Calculated properties

amorphous mixed oxide of indium, gallium and zinc in the atomic proportions 5:1:6, O atom (bonded to 1 In and 2 Zn; 2.78 Å from the defect) at an O vacancy holding one H (charge -1; as H on metal; the missing O was bonded to 2 In and 2 Zn; nearest metals Zn at 1.9 Å, In at 2.1 Å, In at 2.1 Å, Zn at 2.5 Å and In at 3.2 Å)
functional: r2SCAN
remark: not checked against measurements; a learned potential made the glass; it may ionize in a larger cell; metals trap two of the electrons, and in HSE06 such forms are almost never as stable as charge +1; without the cell's charged background, about 0.2 eV higher per unit of positive charge; with the core hole its sign may differ
initial-state O 1s binding-energy shift (relative to its element's mean in the defect-free film): 0.20 eV
initial-state O 1s binding-energy shift (relative to the same atom without the defect): -0.04 eV

amorphous mixed oxide of indium, gallium and zinc in the atomic proportions 4:2:3, O atom (bonded to 2 In, 1 Ga and 1 Zn; 3.22 Å from the defect) at interstitial H (charge -1; as H on metal; nearest metals In at 1.8 Å, Zn at 2.3 Å, In at 2.8 Å, Zn at 3.0 Å and Zn at 3.1 Å)
functional: r2SCAN
remark: not checked against measurements; a learned potential made the glass; usually not the lowest form at this charge; without the cell's charged background, about 0.2 eV higher per unit of positive charge; with the core hole its sign may differ
initial-state O 1s binding-energy shift (relative to its element's mean in the defect-free film): 0.17 eV
initial-state O 1s binding-energy shift (relative to the same atom without the defect): 0.07 eV

amorphous mixed oxide of indium, gallium and zinc in the atomic proportions 10:1:1, O atom (bonded to 4 In; 3.29 Å from the defect) at an O vacancy (charge +2; the missing O was bonded to 4 In; nearest metals In at 2.3 Å, In at 2.4 Å, In at 2.4 Å, In at 2.8 Å and In at 3.4 Å)
functional: r2SCAN
remark: not checked against measurements; a learned potential made the glass; without the cell's charged background, about 0.2 eV higher per unit of positive charge; with the core hole its sign may differ
initial-state O 1s binding-energy shift (relative to its element's mean in the defect-free film): 0.36 eV
initial-state O 1s binding-energy shift (relative to the same atom without the defect): 0.09 eV

amorphous InGaZnO₄ generated with a cooling rate of 270 K/ps, O atom (bonded to 1 In, 2 Ga and 1 Zn; to 1 In, 1 Ga and 1 Zn without the defect; 3.07 Å from the defect) at an O vacancy (charge +2; the missing O was bonded to 1 In, 1 Ga and 2 Zn; nearest metals Zn at 1.6 Å, In at 2.3 Å, Zn at 2.3 Å, Ga at 2.7 Å and In at 3.4 Å)
functional: r2SCAN
remark: not checked against measurements; a learned potential made the glass; without the cell's charged background, about 0.2 eV higher per unit of positive charge; with the core hole its sign may differ
initial-state O 1s binding-energy shift (relative to its element's mean in the defect-free film): 0.35 eV
initial-state O 1s binding-energy shift (relative to the same atom without the defect): 0.13 eV

amorphous In-Zn oxide (In:Zn = 1:1), O atom (bonded to 4 In; 3.95 Å from the defect) at interstitial H (charge -1; as a hydroxyl; nearest metals In at 2.6 Å, In at 2.6 Å, Zn at 2.7 Å, In at 2.7 Å and Zn at 2.7 Å)
functional: r2SCAN
remark: not checked against measurements; a learned potential made the glass; the structure isn't a minimum in HSE06; it may ionize in a larger cell; metals trap two of the electrons, and in HSE06 such forms are almost never as stable as charge +1; includes a lasting rearrangement of the glass; without the cell's charged background, about 0.2 eV higher per unit of positive charge; with the core hole its sign may differ
initial-state O 1s binding-energy shift (relative to its element's mean in the defect-free film): -0.07 eV
initial-state O 1s binding-energy shift (relative to the same atom without the defect): -0.81 eV

amorphous indium-gallium oxide (1:1 In:Ga), O atom (bonded to 3 In and 1 Ga; 3.03 Å from the defect) at interstitial H (charge -1; as a hydroxyl; nearest metals Ga at 2.4 Å, Ga at 2.4 Å, Ga at 2.6 Å, In at 2.9 Å and In at 3.1 Å)
functional: r2SCAN
remark: not checked against measurements; a learned potential made the glass; it may ionize in a larger cell; metals trap two of the electrons, and in HSE06 such forms are almost never as stable as charge +1; includes a lasting rearrangement of the glass; without the cell's charged background, about 0.2 eV higher per unit of positive charge; with the core hole its sign may differ
initial-state O 1s binding-energy shift (relative to its element's mean in the defect-free film): 0.20 eV
initial-state O 1s binding-energy shift (relative to the same atom without the defect): 0.04 eV

amorphous mixed oxide of indium, gallium and zinc in the atomic proportions 4:1:1, O atom (bonded to 3 In and 1 Zn; 2.68 Å from the defect) at interstitial H (charge -1; as a hydroxyl; nearest metals In at 2.3 Å, Zn at 2.4 Å, In at 2.6 Å, In at 2.7 Å and In at 3.4 Å)
functional: r2SCAN
remark: not checked against measurements; a learned potential made the glass; it may ionize in a larger cell; metals trap two of the electrons, and in HSE06 such forms are almost never as stable as charge +1; includes a lasting rearrangement of the glass; without the cell's charged background, about 0.2 eV higher per unit of positive charge; with the core hole its sign may differ
initial-state O 1s binding-energy shift (relative to its element's mean in the defect-free film): 0.28 eV
initial-state O 1s binding-energy shift (relative to the same atom without the defect): 0.10 eV

Ga₂O₃ in the amorphous phase, O atom (bonded to 3 Ga; 3.54 Å from the defect) at interstitial H (charge +1; as a hydroxyl; nearest metals Ga at 2.3 Å, Ga at 2.3 Å, Ga at 2.8 Å, Ga at 2.8 Å and Ga at 3.2 Å)
functional: r2SCAN
remark: not checked against measurements; a learned potential made the glass; without the cell's charged background, about 0.2 eV higher per unit of positive charge; with the core hole its sign may differ
initial-state O 1s binding-energy shift (relative to its element's mean in the defect-free film): 0.12 eV
initial-state O 1s binding-energy shift (relative to the same atom without the defect): 0.27 eV

amorphous mixed oxide of indium, gallium and zinc in the atomic proportions 2:1:2, O atom (bonded to 3 In and 1 Zn; 3.07 Å from the defect) at an O vacancy (charge +2; the missing O was bonded to 1 In and 3 Zn; nearest metals Zn at 1.8 Å, Zn at 2.7 Å, In at 3.1 Å, Zn at 3.5 Å and Ga at 3.6 Å)
functional: r2SCAN
remark: not checked against measurements; a learned potential made the glass; includes a lasting rearrangement of the glass; without the cell's charged background, about 0.2 eV higher per unit of positive charge; with the core hole its sign may differ
initial-state O 1s binding-energy shift (relative to its element's mean in the defect-free film): 0.08 eV
initial-state O 1s binding-energy shift (relative to the same atom without the defect): 0.21 eV

amorphous mixed oxide of indium, gallium and zinc in the atomic proportions 3:2:1, O atom (bonded to 2 In and 2 Zn; to 3 In and 2 Zn without the defect; 3.13 Å from the defect) at interstitial H (charge -1; as a hydroxyl; nearest metals Ga at 2.3 Å, Zn at 2.5 Å, Ga at 2.6 Å, In at 2.8 Å and In at 2.8 Å)
functional: r2SCAN
remark: not checked against measurements; a learned potential made the glass; metals trap two of the electrons, and in HSE06 such forms are almost never as stable as charge +1; includes a lasting rearrangement of the glass; without the cell's charged background, about 0.2 eV higher per unit of positive charge; with the core hole its sign may differ
initial-state O 1s binding-energy shift (relative to its element's mean in the defect-free film): -0.38 eV
initial-state O 1s binding-energy shift (relative to the same atom without the defect): -0.64 eV

HfO₂ on In₃GaZn₂O₈ (both amorphous), model's only O atom bonded to two Zn, one Ga and one Hf in the amorphous In3GaZn2O8 in a stack
functional: PBEsol on HSE06 geometries
remark: atoms' shifts narrowly missed their lab check; one small model of the interface
initial-state O 1s binding-energy shift (relative to the mean line inside the amorphous In3GaZn2O8): 0.30 eV

amorphous mixed oxide of indium, gallium and zinc in the atomic proportions 1:3:2, O atom (bonded to 2 Ga and 1 Zn; 3.51 Å from the defect) at interstitial H (charge +1; as a hydroxyl; nearest metals Ga at 2.4 Å, Zn at 2.5 Å, Ga at 2.9 Å, In at 3.0 Å and In at 3.0 Å)
functional: r2SCAN
remark: not checked against measurements; a learned potential made the glass; without the cell's charged background, about 0.2 eV higher per unit of positive charge; with the core hole its sign may differ
initial-state O 1s binding-energy shift (relative to its element's mean in the defect-free film): 0.22 eV
initial-state O 1s binding-energy shift (relative to the same atom without the defect): 0.05 eV

amorphous In-Ga-Zn oxide (In:Ga:Zn = 1:2:1), O atom (bonded to 1 In and 2 Ga; 2.92 Å from the defect) at an O vacancy (charge 0; the missing O was bonded to 1 In, 2 Ga and 1 Zn; nearest metals Ga at 1.6 Å, In at 1.6 Å, Zn at 1.9 Å, Ga at 3.2 Å and Ga at 3.2 Å)
functional: r2SCAN
remark: not checked against measurements; a learned potential made the glass; includes a lasting rearrangement of the glass; with the core hole its sign may differ
initial-state O 1s binding-energy shift (relative to its element's mean in the defect-free film): -0.27 eV
initial-state O 1s binding-energy shift (relative to the same atom without the defect): -0.45 eV

amorphous mixed oxide of indium, gallium and zinc in the atomic proportions 2:2:1, O atom (bonded to 2 In and 2 Ga; 3.97 Å from the defect) at interstitial H (charge +1; as a hydroxyl; nearest metals Ga at 2.4 Å, In at 2.5 Å, Zn at 2.8 Å, Ga at 2.9 Å and In at 3.4 Å)
functional: r2SCAN
remark: not checked against measurements; a learned potential made the glass; without the cell's charged background, about 0.2 eV higher per unit of positive charge; with the core hole its sign may differ
initial-state O 1s binding-energy shift (relative to its element's mean in the defect-free film): 0.20 eV
initial-state O 1s binding-energy shift (relative to the same atom without the defect): 0.10 eV

amorphous mixed oxide of indium, gallium and zinc in the atomic proportions 1:3:6, O atom (bonded to 4 Zn; 2.73 Å from the defect) at interstitial H (charge -1; as H on metal; nearest metals Zn at 1.6 Å, Zn at 1.7 Å, Zn at 2.7 Å, Zn at 3.0 Å and Zn at 3.0 Å)
functional: r2SCAN
remark: not checked against measurements; a learned potential made the glass; usually not the lowest form at this charge; without the cell's charged background, about 0.2 eV higher per unit of positive charge; with the core hole its sign may differ
initial-state O 1s binding-energy shift (relative to its element's mean in the defect-free film): 0.05 eV
initial-state O 1s binding-energy shift (relative to the same atom without the defect): -0.45 eV

amorphous In-Zn oxide (In:Zn = 1:5), O atom (of a hydroxyl; neighbours Zn at 2.00 Å (which has 5 O), Zn at 2.00 Å (4 O), Zn at 2.02 Å (4 O); H at 1.022 Å; 1.02 Å from the defect) at interstitial H (charge +1; as a hydroxyl; nearest metals Zn at 2.4 Å, Zn at 2.4 Å, Zn at 2.4 Å, Zn at 2.5 Å and Zn at 2.5 Å)
functional: r2SCAN
remark: not checked against measurements; a learned potential made the glass; without the cell's charged background, about 0.2 eV higher per unit of positive charge; with the core hole its sign may differ
initial-state O 1s binding-energy shift (relative to its element's mean in the defect-free film): 0.71 eV
initial-state O 1s binding-energy shift (relative to the same atom without the defect): 0.86 eV

amorphous In-Ga-Zn oxide (In:Ga:Zn = 2:1:1), O atom (neighbours Zn at 2.01 Å (which has 4 O), In at 2.08 Å (5 O), In at 2.09 Å (5 O); 2.56 Å from the defect) at an O vacancy holding one H (charge +1; as H on metal; the missing O was bonded to 1 In and 2 Ga; nearest metals Ga at 1.8 Å, In at 2.0 Å, Ga at 2.7 Å, Zn at 3.2 Å and In at 3.3 Å)
functional: r2SCAN
remark: not checked against measurements; a learned potential made the glass; without the cell's charged background, about 0.2 eV higher per unit of positive charge; with the core hole its sign may differ
initial-state O 1s binding-energy shift (relative to its element's mean in the defect-free film): 0.20 eV
initial-state O 1s binding-energy shift (relative to the same atom without the defect): 0.24 eV

amorphous In-Ga-Zn oxide (In:Ga:Zn = 1:1:2), O atom (bonded to 2 In and 3 Zn; to 2 In and 2 Zn without the defect; 3.08 Å from the defect) at an O vacancy holding one H (charge +1; as H on metal; the missing O was bonded to 1 In and 2 Zn; nearest metals Zn at 1.8 Å, In at 2.0 Å, Zn at 2.8 Å, Zn at 2.9 Å and Zn at 3.0 Å)
functional: r2SCAN
remark: not checked against measurements; a learned potential made the glass; without the cell's charged background, about 0.2 eV higher per unit of positive charge; with the core hole its sign may differ
initial-state O 1s binding-energy shift (relative to its element's mean in the defect-free film): 0.29 eV
initial-state O 1s binding-energy shift (relative to the same atom without the defect): 0.28 eV

amorphous In-Ga-Zn oxide (In:Ga:Zn = 1:1:4), O atom (bonded to 2 In and 1 Zn; 2.69 Å from the defect) at an O vacancy (charge +2; the missing O was bonded to 1 In, 1 Ga and 2 Zn; nearest metals Ga at 2.0 Å, Zn at 2.1 Å, Zn at 2.6 Å, In at 2.7 Å and Zn at 3.2 Å)
functional: r2SCAN
remark: not checked against measurements; a learned potential made the glass; includes a lasting rearrangement of the glass; without the cell's charged background, about 0.2 eV higher per unit of positive charge; with the core hole its sign may differ
initial-state O 1s binding-energy shift (relative to its element's mean in the defect-free film): -0.31 eV
initial-state O 1s binding-energy shift (relative to the same atom without the defect): 0.42 eV

amorphous indium-gallium oxide (3:1 In:Ga), O atom (bonded to 2 In and 1 Ga; to 3 In and 1 Ga without the defect; 2.38 Å from the defect) at interstitial H (charge -1; as a hydroxyl; nearest metals Ga at 2.4 Å, Ga at 2.5 Å, In at 2.7 Å, Ga at 2.8 Å and In at 3.0 Å)
functional: r2SCAN
remark: not checked against measurements; a learned potential made the glass; it may ionize in a larger cell; metals trap two of the electrons, and in HSE06 such forms are almost never as stable as charge +1; includes a lasting rearrangement of the glass; without the cell's charged background, about 0.2 eV higher per unit of positive charge; with the core hole its sign may differ
initial-state O 1s binding-energy shift (relative to its element's mean in the defect-free film): -0.13 eV
initial-state O 1s binding-energy shift (relative to the same atom without the defect): -0.45 eV

amorphous gallium-zinc oxide (2:1 Ga:Zn), O atom (bonded to 2 Ga and 1 Zn; 2.96 Å from the defect) at an O vacancy (charge +2; the missing O was bonded to 2 Ga and 1 Zn; nearest metals Zn at 2.6 Å, Ga at 2.9 Å, Ga at 3.0 Å, Ga at 3.1 Å and Ga at 3.2 Å)
functional: r2SCAN
remark: not checked against measurements; a learned potential made the glass; without the cell's charged background, about 0.2 eV higher per unit of positive charge; with the core hole its sign may differ
initial-state O 1s binding-energy shift (relative to its element's mean in the defect-free film): 0.46 eV
initial-state O 1s binding-energy shift (relative to the same atom without the defect): 0.26 eV

amorphous mixed oxide of indium, gallium and zinc in the atomic proportions 3:1:2, O atom (bonded to 1 In and 3 Zn; 3.20 Å from the defect) at interstitial H (charge -1; as a hydroxyl; nearest metals Zn at 2.5 Å, Ga at 2.9 Å, In at 2.9 Å, Ga at 2.9 Å and In at 3.0 Å)
functional: r2SCAN
remark: not checked against measurements; a learned potential made the glass; it may ionize in a larger cell; metals trap two of the electrons, and in HSE06 such forms are almost never as stable as charge +1; without the cell's charged background, about 0.2 eV higher per unit of positive charge; with the core hole its sign may differ
initial-state O 1s binding-energy shift (relative to its element's mean in the defect-free film): 0.02 eV
initial-state O 1s binding-energy shift (relative to the same atom without the defect): 0.34 eV